Computed values

We ran r2SCAN on CaW2Al4 (I4/mmm, no. 139) and found that its resistivity × MFP, worst axis is 19.9 ×10⁻¹⁶ Ω m². When ScPd5Au2 (Pbam, no. 55) is calculated with r2SCAN, the resistivity × MFP, worst axis is 30.1 ×10⁻¹⁶ Ω m². We ran r2SCAN on Y6CO2N3 (C2/m, no. 12) and found that its resistivity × MFP, worst axis is 29.9 ×10⁻¹⁶ Ω m². We ran r2SCAN on Zr3Rh3Zn2 (P63/mcm, no. 193) and found that its resistivity × MFP, worst axis is 19.2 ×10⁻¹⁶ Ω m². We ran r2SCAN on Ti5NbC6 (C2/m, no. 12) and found that its resistivity × MFP, worst axis is 16.2 ×10⁻¹⁶ Ω m². When Fe2Pd4Au3 (C2/m, no. 12) is calculated with r2SCAN, the resistivity × MFP, worst axis is 14.6 ×10⁻¹⁶ Ω m² and the degree of spin polarization of the current is 49 %. When HfAu6Al (C2/m, no. 12) is calculated with r2SCAN, the resistivity × MFP, worst axis is 35.6 ×10⁻¹⁶ Ω m². We ran r2SCAN on Ca2Pd3AgAl4 (P-4m2, no. 115) and found that its resistivity × MFP, worst axis is 19.9 ×10⁻¹⁶ Ω m². We ran r2SCAN on IrPdZnAl (P4mm) and found that its resistivity × MFP, worst axis is 21.4 ×10⁻¹⁶ Ω m². When U2ScB6C3 (P6/mmm, no. 191) is calculated with r2SCAN, the resistivity × MFP, worst axis is 27.3 ×10⁻¹⁶ Ω m². We ran r2SCAN on PdRhTe (P21/m, no. 11) and found that its resistivity × MFP, worst axis is 23.1 ×10⁻¹⁶ Ω m². We ran r2SCAN on MnInCrSe3 (Cmcm, no. 63) and found that its resistivity × MFP, worst axis is 98.0 ×10⁻¹⁶ Ω m² and its degree of spin polarization of the current is -4 %. We ran r2SCAN on La2PdPt3Al4 (P-4m2, no. 115) and found that its resistivity × MFP, worst axis is 39.5 ×10⁻¹⁶ Ω m². We ran r2SCAN on BaSr2Ag3 (P4/mmm, no. 123) and found that its resistivity × MFP, worst axis is 17.1 ×10⁻¹⁶ Ω m². When Y2GeSi (P21/m) is calculated with r2SCAN, the resistivity × MFP, worst axis is 71.4 ×10⁻¹⁶ Ω m². We ran r2SCAN on Y2Rh3Sn5 (Cmc21, no. 36) and found that its resistivity × MFP, worst axis is 97.3 ×10⁻¹⁶ Ω m². When HfNbIn2 (P4/mmm) is calculated with r2SCAN, the resistivity × MFP, worst axis is 16.3 ×10⁻¹⁶ Ω m². When Y6CoGa2 (P-62m, no. 189) is calculated with r2SCAN, the resistivity × MFP, worst axis is 57.7 ×10⁻¹⁶ Ω m² and the degree of spin polarization of the current is 7 %. When Ta2VRu3 (Pmma, no. 51) is calculated with r2SCAN, the resistivity × MFP, worst axis is 36.1 ×10⁻¹⁶ Ω m² and the degree of spin polarization of the current is 1 %. When LaMg3Ag (Pnma) is calculated with r2SCAN, the resistivity × MFP, worst axis is 38.6 ×10⁻¹⁶ Ω m². When Pt2CuB2 (I4/mmm, no. 139) is calculated with r2SCAN, the resistivity × MFP, worst axis is 38.5 ×10⁻¹⁶ Ω m². When Zr4NSe5 (C2/m) is calculated with r2SCAN, the resistivity × MFP, worst axis is 155 ×10⁻¹⁶ Ω m². When NbV2Ga3 (Cmmm) is calculated with r2SCAN, the resistivity × MFP, worst axis is 22.1 ×10⁻¹⁶ Ω m². We ran r2SCAN on Pt3Sb2 (P-3m1, no. 164) and found that its resistivity × MFP, worst axis is 16.8 ×10⁻¹⁶ Ω m². We ran r2SCAN on BaAuSn2 (Cmcm, no. 63) and found that its resistivity × MFP, worst axis is 61.3 ×10⁻¹⁶ Ω m². We ran r2SCAN on Ba2Zn4GaSi3 (P-4m2, no. 115) and found that its resistivity × MFP, worst axis is 92.0 ×10⁻¹⁶ Ω m². We ran r2SCAN on SrNiGe (Pnma, no. 62) and found that its resistivity × MFP, worst axis is 51.8 ×10⁻¹⁶ Ω m². When Y2Mg3Au9 (C222, no. 21) is calculated with r2SCAN, the resistivity × MFP, worst axis is 18.9 ×10⁻¹⁶ Ω m². When Zr2NiP2 (P63/mmc, no. 194) is calculated with r2SCAN, the resistivity × MFP, worst axis is 55.2 ×10⁻¹⁶ Ω m². We ran r2SCAN on RhPt2Cu (R-3m, no. 166) and found that its resistivity × MFP, worst axis is 10.2 ×10⁻¹⁶ Ω m² and its degree of spin polarization of the current is 5 %. When CrCo2InC (P4/mmm) is calculated with r2SCAN, the resistivity × MFP, worst axis is 17.2 ×10⁻¹⁶ Ω m² and the degree of spin polarization of the current is -3 %. When SrAu11Zn (C2/m, no. 12) is calculated with r2SCAN, the resistivity × MFP, worst axis is 18.6 ×10⁻¹⁶ Ω m².